formula  space group  functional  lowest optical phonon frequency at Γ (imaginary shown as negative) [cm⁻¹]
PdGeBi  C2/m  MACE-MPA-0 (machine-learned potential)  49.07